DFT results

## clean (110) facet of W, reaction [C4H10O3P]H* + Hf(OtBu)4 → [C4H10O3P]Hf(OtBu)3* + tBuOH (Hf(OtBu)4 = tetrakis(tert-butoxo)hafnium) at a full inhibitor layer of butylphosphonic acid (bound by BuPO3H2 → PC4H10O3* + ½ H2; 5.4 per nm²), less one molecule per cell,, 1.48 nm² supercell, gas pressure 10 Pa
transition-state theory on r2SCAN+rVV10 results
remark: not checked against measurements; a product has no bond to the surface, and might desorb; the reference layer relaxed to a lower form; with estimated vibrations
log10 of the prefactor of desorption of the gaseous product in s⁻¹ (250 °C): 20.2
log10 of the rate constant of desorption of the gaseous product in s⁻¹ (250 °C): 11.6